First-principles data

Calculations on La5Si2O12 (space group C2/m) with r2SCAN yield a density of states within about 0.4 eV of the Fermi level of 0.554 states/eV per atom. Calculations on PbGeSi<sub>4</sub>N<sub>8</sub> (space group Pm) with r2SCAN yield a mean electron mass of 0.56 electron masses.